First-principles data

Ca-Nb co-doped Pbcn HfO2 (6.25 cat.% Ca, 12.5 cat.% Nb), no applied stress, one SQS realization with cell contents Hf26Nb4Ca2O64; HSE06 on r²SCAN+rVV10 geometries (remark: not checked against measurements); computed energy band gap (counting any defect levels) 4.70 eV
metal-ferroelectric-metal stack of (001)-oriented Pca2_1 Hf0.5Zr0.5O2 and Si-terminated CoSi2(001) at zero bias, 8 cation planes thick, ordered alloy, fluorite-type CoSi2 strained to fit the film, abrupt single-domain model, polarization counted from cubic fluorite, with 1/2 O added for each outermost cation at its top interface, polarized toward the top interface; PBEsol on r²SCAN+rVV10 geometries (remark: not checked against measurements; the electrode is strained by up to 5.1%); E⊥ in the film (normal to the film plane, negative if opposing P) -1.9 MV/cm
non-crystalline In-Zn oxide of metal composition In:Zn = 2:1, O atom (of a hydroxyl; neighbours In at 2.08 Å (which has 5 O), In at 2.10 Å (5 O); H at 0.997 Å; 1.0 Å from the defect) at interstitial H (charge +1; as a hydroxyl; nearest metals Zn at 2.5 Å, In at 2.6 Å, In at 2.7 Å, In at 3.1 Å and Zn at 3.1 Å), 1 eV broadening applied, energy calibrant: measured ZnO peak; r²SCAN with a full core hole (remark: not checked against measurements; a learned potential made the glass; includes a lasting rearrangement of the glass); O K-edge absorption intensity at the top of peak 1 of 2 (as a cross section) 0.60 Mb; O K-edge absorption cross section at the 2nd of 2 peaks 1.31 Mb
W(CO)6/N2O process for W, W(CO)6(g) + 6 N2O(g) → W(s) + 6 CO2(g) + 6 N2(g); ωB97M-V with measured sublimation enthalpies (remark: this method missed its lab check); heat of reaction at 298 K (ΔH) -20.65 eV